Si (elemental silicon) in Fd-3m, Al_i at the 90° Shockley partial, Burgers vector 1/6⟨112⟩, line along ⟨110⟩, glide plane (111), core structure: glide set, with the double-period reconstruction, one defect per 15.4 Å of line by HSE06 on r²SCAN geometries (remark: not checked against measurements) -> most stable charge state at the dislocation core with the Fermi level at mid-gap 1 e, stable q (bulk site, E_F − E_V = E_g/2) 1 e, Fermi level above the bulk VBM at which the defect in the bulk changes between charge states +2 and +1 0.22 eV